Computed values

| Compound | Space group | System | Theory | Remark | Result |
|---|---|---|---|---|---|
| splitting of surface-bound Sc(CH3C(CH2)CH3)I2 into ScI2 and CH3C(CH2)CH3 adsorbates on the aluminum/scandium-terminated (111) face of Al3Sc | - | - | harmonic transition-state theory on RPBE//rev-vdW-DF2 | - | log10(k_f/s⁻¹) at 200 °C 0.9; log10(k_f/s⁻¹) at 300 °C 2.7; log10(k_f/s⁻¹) at 400 °C 4.0; log10 of the reverse reaction rate per site in s⁻¹ at unit coverages and 300 °C 5.0 |
| amorphous In-Ga mixed oxide with a molar In-to-Ga ratio of 2:1 | - | O atom (bonded to 3 In and 1 Ga; 3.43 Å from the defect) at interstitial H (charge +1; as a hydroxyl; nearest metals In at 2.6 Å, In at 2.6 Å, In at 2.9 Å, In at 3.2 Å and Ga at 3.4 Å) | r²SCAN | not checked against measurements; a learned potential made the glass; without the cell's charged background, about 0.2 eV higher per unit of positive charge; with the core hole its sign may differ | ΔE_B(O 1s, initial state) with respect to the pristine-film O average 0.67 eV; O 1s BE shift (initial state only, same atom, defective minus pristine) 0.10 eV |
| adsorbate-free anatase TiO2(101) | - | reaction HfCl3* → HfCl2* + Cl* (further dissociation; following HfCl4 → HfCl3* + Cl*; the grafted Hf is bonded to three O of the surface), 1.16 nm² supercell | r2SCAN+rVV10 | - | transition-state Bader charge of the reacting Hf atom 2.60 e; transition-state Bader charge of the reacting Cl atom -0.58 e |
| α-cristobalite SiO2(101) with 4.9 single Si-OH groups per nm² | - | reaction Ge-O-H* + Hf(NMe2)4 → Ge-O-Hf(NMe2)3* + HNMe2 (next cycle's ligand exchange; following O-H* + GeCl4 → O-GeCl3* + HCl and then O-GeCl3* + H2O → O-GeCl2(OH)* + HCl and then O-GeCl2(OH)* + H2O → O-GeCl(OH)2* + HCl and then O-GeCl(OH)2* + H2O → O-Ge(OH)3* + HCl; the grafted Ge is bonded to one O of the surface), 1.63 nm² supercell | rev-vdW-DF2//r2SCAN+rVV10 | not checked against measurements; includes a rearrangement after desorption; other bonds change too | energy required to desorb the gaseous product -0.02 eV |
| CdMo6Se8 | R-3 | r²SCAN geometry | PBEsol + Boltzmann transport with a constant relaxation time | the same calculation in r2SCAN missed its lab check on Hall coefficients for a constant mean free path | low-field ordinary Hall constant at 295 K for a field applied along the a direction (positive if hole-like) 6.44 ×10⁻¹⁰ m³/C; low-field ordinary Hall coefficient R_H at 295 K for B ∥ c 8.54 ×10⁻¹⁰ m³/C; ordinary Hall effect (OHE) coefficient averaged over orientations at 295 K (weak field, negative for electrons) 7.14 ×10⁻¹⁰ m³/C |
| reaction HMe-amd* → Me-amd* + H* on Rh(111) | - | HMe-amd: N,N'-dimethylacetamidine, Me-amd: N,N'-dimethylacetamidinate | harmonic transition-state theory on optB88-vdW//rev-vdW-DF2 | the same calculation in rev-vdW-DF2 missed its lab check on barriers | log10(k_f/s⁻¹) at 200 °C 8.6; log10(k_f/s⁻¹) at 300 °C 9.7; log10(k_f/s⁻¹) at 400 °C 10.4; log10 of the reverse reaction rate per site in s⁻¹ at unit coverages and 300 °C 6.2; log10 of the reaction probability per incident gas molecule at 300 °C 0.0 |
| N on O's site in amorphous In-Ga-Zn oxide (In:Ga:Zn = 3:1:2) | - | at an O site originally bonded to Ga at 1.88 Å, Zn at 1.98 Å, In at 2.11 Å, In at 2.27 Å, Fermi level at the conduction band minimum, against ½N2 and ½O2 | HISS | a learned potential made the glass; not checked against measurements, and a related check on crystals missed; a single hole may be bound too weakly; one site in one model; may include the glass's own relaxation; a lower form of another sort isn't counted | ΔE_f (charge 0) 4.94 eV |
| GaN | - | substitutional K on the Ga site, q = -2, defect density 1×10²⁰ cm⁻³, without phonon-carrier scattering | r2SCAN + T-matrix and Boltzmann transport | this method missed its lab check on dopants that give free carriers | average inverse relaxation time for phonon-defect scattering at 1 THz (mass term only) 0.0085 ns⁻¹; average inverse relaxation time for phonon-defect scattering at 1.5 THz (mass term only) 0.043 ns⁻¹; average inverse relaxation time for phonon-defect scattering at 2 THz (mass term only) 0.14 ns⁻¹; average inverse relaxation time for phonon-defect scattering at 3 THz (mass term only) 0.73 ns⁻¹; average inverse relaxation time for phonon-defect scattering at 4 THz (mass term only) 3.0 ns⁻¹; average inverse relaxation time for phonon-defect scattering at 6 THz (mass term only) 24 ns⁻¹ |
| silylation channel of the gas-phase BCl3 + Si2H6 reaction leading to BCl2SiH3 + SiH3Cl | - | - | PW6B95-D3(BJ)//ωB97X-D3(BJ) | not checked against measurements | enthalpy of the singlet transition state relative to the separated reactants at 298 K 139.3 kJ mol⁻¹ |
| R3m-phase InGaZnO4 doped on the O site at F/(F + O) = 6.25 at.% (3.1×10²¹ F atoms/cm³) | - | crystal with Ga and Zn in separate layers, periodic array of neutral dopants, site beside 1 Ga and 3 Zn, at the undoped r2SCAN lattice, site symmetry 3m, no spin-orbit coupling | LAK on r2SCAN geometries | not checked against measurements; another form is close in energy, and other methods may prefer it | E_F relative to the CB edge 1.938 eV |
| gas-phase dissociative ionization e⁻ + TiF3(NMe2) → TiF2(NMe2) + F⁺ + 2 e⁻ | - | - | PBE0-D3(BJ)//ωB97X-D3(BJ) | not checked against measurements | minimum energy thermochemically required for the reaction at 0 K 23.14 eV |
| polar orthorhombic Hf0.5Zr0.5O2 (space group Pca2_1) with 6.25% of the cations replaced by Al and 6.25% by Ta | - | (001) film, -2% biaxial strain, Hf14Zr14Al2Ta2O64 SQS cell, single domain, axis 1 = long axis, axis 3 ∥ P (fluorite reference) | r²SCAN | not checked against measurements | elastic constant C11 423 GPa; elastic constant C22 400 GPa; elastic constant C33 410 GPa; elastic constant C23 150 GPa; elastic constant C13 125 GPa; elastic constant C12 179 GPa |